First-principles data

Formula, System, Functional, Remark, Result
hydroxylated α-Al2O3(0001) slab carrying 15.3 bridging OH groups per square nanometer of surface, "C atom (in a molecule with no bond to the surface; bonded to 3 H and C; one of 6 alike) of intact adsorbed SiH2(NHtBu)2, adsorbate coverage of 0.73 per nm²", r2SCAN+rVV10, -, bonded C–H distance 1.09 Å; carbon–carbon bond length 1.53 Å; height z (z = 0 at the top heavy atom of the adsorbate-free surface) 5.2 Å
uncovered (110) face of tungsten, "C atom (bonded to H and 2 C, and to 2 W of the surface) of intact adsorbed ZrCp(NMe2)3, adsorbate coverage of 0.88 per nm²", r2SCAN+rVV10, "partly dissociated, with a bond stretched by over 18%", bonded C–H distance 1.10 Å; shortest C–C bond length 1.47 Å; upper end of the C–C bond-length range 1.50 Å; shortest C(adsorbate)–W(surface) bond length 2.29 Å; d_max(C–W) to the surface 2.72 Å; height z (z = 0 at the top heavy atom of the adsorbate-free surface) 2.0 Å
symmetrically dimerized bare diamond(100)(2×1) surface, "C atom (in C2H6ClSi; bonded to 3 H and Si; one of 2 alike) of reacted SiMe3Cl (split into C2H6ClSi (on C) and CH3 (on C)), adsorbate coverage of 0.99 per nm²", r2SCAN+rVV10, other products may be lower, bonded C–H distance 1.09 Å; bonded C–Si distance 1.86 Å; height z (z = 0 at the top heavy atom of the adsorbate-free surface) 2.5 Å
(101)-oriented α-cristobalite SiO2 with surface concentrations of 2.4 × 10¹⁴ OSi(CH3)3/cm² and 2.4 × 10¹⁴ OH/cm², "C atom (in a molecule with no bond to the surface; bonded to H, O and C) of intact adsorbed butanal, adsorbate coverage of 0.61 per nm²", r2SCAN+rVV10, "one of several forms of this termination; at best metastable, as a reacted form is lower", bonded C–H distance 1.10 Å; bonded C–O distance 1.22 Å; carbon–carbon bond length 1.49 Å; height z (z = 0 at the top heavy atom of the adsorbate-free surface) -1.3 Å
H-terminated Ge(100)-(2×1) (one H per dimer atom), "C atom (in CH3; bonded to 3 H, and to Ge of the surface) of reacted GaMe3 (split into C2H6Ga (on Ge) and CH3 (on Ge)), adsorbate coverage of 0.78 per nm²", r2SCAN+rVV10, other products may be lower, bonded C–H distance 1.09 Å; C–Ge bond length to the surface 1.98 Å; height z (z = 0 at the top heavy atom of the adsorbate-free surface) 1.8 Å
clean Si0.5Ge0.5(100)-p(2×2) with buckled dimers, "C atom (bonded to H and 2 O) of intact adsorbed HCOOH, adsorbate coverage of 0.82 per nm²", r2SCAN+rVV10, one random arrangement of the alloy, bonded C–H distance 1.09 Å; minimum bond distance r_min(C–O) 1.25 Å; max. C-O bond distance 1.28 Å; height z (z = 0 at the top heavy atom of the adsorbate-free surface) 2.1 Å
clean NiAl(110), "C atom (bonded to 3 H and C) of intact adsorbed EtNH2, adsorbate coverage of 1.08 per nm²", r2SCAN+rVV10, -, bonded C–H distance 1.09 Å; carbon–carbon bond length 1.52 Å; height z (z = 0 at the top heavy atom of the adsorbate-free surface) 4.6 Å
"hydroxylated monoclinic ZrO2(-111), with 4.5 bridging OH per nm²", "C atom (bonded to 2 H, C and Al, and to Zr of the surface) of intact adsorbed AlEt3, coverage 0.75 per nm²", r2SCAN+rVV10, a bond of the surface opens, bonded C–H distance 1.11 Å; carbon–carbon bond length 1.53 Å; bonded C–Al distance 2.03 Å; C–Zr bond length to the surface 2.88 Å; height z (z = 0 at the top heavy atom of the adsorbate-free surface) 1.1 Å